## magnetite (Fe3O4) (Fd-3m), -0.8% biaxial strain in the (001) plane
GGA-PBE results
density of states N(E) averaged over approximately EF ± 0.4 eV: 0.488 states/eV per atom
maximum local spin moment: 3.503 μ_B
expt.: unstrained Fe3O4 (Fd-3m): ordered moment 3.6 μB (single crystal, for Fe, 298 K, B (octahedral) site, possibly 1.2% Ti, room temperature uncertain)

## W₂MoN₃ (#155), ordered R32 structure with 58% unlike-atom pairs
PW91 results
density of states N(E) averaged over approximately EF ± 0.4 eV: 0.531 states/eV per atom

## WVS₄ (#164), (0001) in-plane biaxial strain of -1%
PBE+D3(BJ) results
density of states N(E) averaged over approximately EF ± 0.4 eV: 0.291 states/eV per atom
spin polarisation in the vicinity of the Fermi level: -15.28 %
maximum local spin moment: 0.675 μ_B
elastic strain energy: 3.093 meV/atom
half-trace of the in-plane stress tensor (compression negative): -2.737 GPa

## ordered Hf₀.₂₅Zr₀.₂₅Ti₀.₅Si₂ (#38), (001) in-plane biaxial strain of +2%
GGA-PBE results
density of states N(E) averaged over approximately EF ± 0.4 eV: 0.298 states/eV per atom